Simulation summary

OsPAs (Pmn21), at 8 GPa by HSEsol → calculated energy band gap 1.39 eV
BiGaPSb (Pmm2) by PET-OMAD-S (machine-learned potential) → average volume per atom 27.0 Å³ per atom
hexagonal Cd$_3$SeTe$_2$ (P6$_3$mc) by WC (remark: doubtful: it includes the strain energy of another functional's geometry) → ΔH$_f$ -0.41 eV atom⁻¹
hexagonal In$_2$SeS (P$\bar{6}$m2), biaxial ε$_∥$ = -1.6%, (0001) plane by PBE+D3(BJ) → electron band mass 0.12 m₀
trigonal Ag$_2$PtF$_6$ (P$\bar{3}$m1) by DFT (PBE) (remark: without LO-TO splitting) → top zone-centre optical mode 541 cm⁻¹
Bi2Te2Se, sheet, +1.5% biaxial strain in its plane by PBE+D3 → VBM depth below vacuum 5.45 eV
orthorhombic TiSnSe$_4$ (Imma), -2.25% equibiaxial strain in (001), other strain components zero by DFT (PBEsol) → average distance from each atom to its closest neighbor 2.572 Å, shortest Sn–neighbor distance in the first coordination shell 2.675 Å, distance from tin to the furthest atom in its first coordination sphere 2.750 Å
tetragonal LaPdGa$_6$ (P4/mmm), biaxial ε$_∥$ = -1.2%, (110) plane by DFT (r2SCAN) → electronic DOS in a window of about ±0.2 eV centered on the Fermi energy 0.285 states/eV per atom
Li4Au2SiSn (R3m) by MACE-MPA-0 (machine-learned potential) → ΔH$_f$ -0.49 eV atom⁻¹
Li2PbNSb (P4/mmm) by r²SCAN+D3(BJ) → electronic DOS in a window of about ±0.2 eV centered on the Fermi energy 0.618 states/eV per atom
tetragonal ScInN$_2$ (P4/mmm), uniaxial strain ∥ [110]: -0.5% by LAK (remark: doubtful) → hole effective mass (harmonic mean over directions) 0.553 m₀
orthorhombic Al$_3$P$_2$As (Imm2) by DFT (PBEsol) → lowest zone-centre optic mode frequency (negative when imaginary) 105.8 cm⁻¹, mean electronic dielectric constant ε$_∞$ 8.733, long-wavelength refractive index n$_∞$ averaged over polarisation directions 2.955